Simulation summary

K4GeO4 (P-1, #2), (101)-oriented surface, top layer K, then K and 2 O, from the bulk band edges by r²SCAN => electron affinity (EA) -0.7 eV